Calculated properties

Calculations on the decomposition of surface-bound CCHCHC(O)CHC to surface-bound CCHC(O)CHCC and hydrogen adatom on Mo(110) with RPBE//rev-vdW-DF2 (remark: not checked against measurements) yield a reaction energy at infinite separation of the adsorbed species of -0.04 eV. With optB88-vdW//rev-vdW-DF2, we obtain for the decomposition of surface-bound CH3C(O)O to surface-bound CH2C(O)O and hydrogen adatom on Ru(10-15) (remark: not checked against measurements) a reaction energy at infinite separation of the adsorbed species of 0.25 eV.